Computed values

At the PBE+D3 level, a sheet of Sr2CuO2I2 in I4/mmm (2 layers) shows an E_vac − EF of 5.96 eV.
At the hybrid DFT (HSE06) level, a (10-10) film of ZrN (about 8 Å thick) (remark: doubtful: this k-mesh is coarse for a metal) shows an E_vac − EF of 3.45 eV.
At the DFT (r2SCAN) level, the (100) surface of TaMn in Cmmm (11.1 Å film) (remark: doubtful) shows an E_vac − EF of 3.58 eV.
At the HSE06@PBE level, a sheet of InGaS2 in P63mc (2 layers) (remark: doubtful) shows an IP of 6.20 eV.
At the DFT-PBE level, the (10-10) surface of NaNbS2 (sodium niobium sulfide) in P6_3/mmc (11.8 Å film) shows a calculated electronic band gap of 0.00 eV.
According to DFT-PBEsol, the (0001) surface of GaAlO3 (gallium aluminum oxide) in R-3 (4.4 Å film) has an electron affinity of 3.11 eV.
According to DFT (r2SCAN), a (0001)-oriented film of Mg-Au compound Mg3Au (about 8 Å thick, with Al for the outermost Mg) has an electronic density of states near the Fermi level (within about 0.2 eV) of 0.295 states/eV per atom.
According to DFT-PBE, a selenium atom occupying a phosphorus lattice site in Al4P2AsSb in P-42m (1 in 8) has a ΔE_sub of 0.33 eV.
According to DFT-PBE, the (001) surface of α-NaVO3 in C2/c (11.2 Å film) has an electron affinity of 4.02 eV.
At the HSE06@PBE level, the (100) surface of Ag2Se (silver selenide) in Cmcm (9.2 Å film) shows an IP of 6.17 eV.
At the DFT-PBEsol level, the (100) surface of orthorhombic TiNiSi in Pnma (12.3 Å film) (remark: doubtful: it includes the strain energy of another functional's geometry) shows a surface formation energy of 3.08 J/m^2.
At the DFT-PBEsol level, the (11-20) surface of BGaAlSb3 in P3m1 (8.3 Å film) shows an electron affinity of 4.29 eV.
According to PET-MAD-S 1.6 (machine-learned potential), Pb6S3Se2Te in C2/m has a cell volume per atom of 29.3 Å3/atom.
According to PET-OMAD-S+D3(BJ) (machine-learned potential), Hf2ZrSSe5 in Cm has a Hill-averaged shear modulus GH of 32.52 GPa, an E_VRH of 78.21 GPa, a highest Γ-point phonon frequency of the simulation cell of 296.0 cm-1, an excess enthalpy over a mechanical mixture of Cm Hf3SSe5 and Cm Zr3SSe5 of -1.066 meV atom⁻¹ and a ν_VRH of 0.203.
According to revPBE, In2TaVO8 (indium tantalum vanadium oxide) in Amm2 (remark: doubtful) has a me* of 2.12 m_e.
According to DFT (LDA), the (010) surface of ZrTiSi2 in Pmn21 (6.7 Å film) has a calculated electronic band gap of 0.00 eV.